DFT results

According to B3LYP-D4/C-PCM with 12 explicit outer waters, [Au(OH)4]− in water (SP-4 geometry, singlet spin state) has a mean Au–OH bond distance of 2.003 Å, a mean count of donated hydrogen bonds to outer-sphere water of 3.7 and a ⟨nHB⟩ accepted from outer-shell waters of 7.3.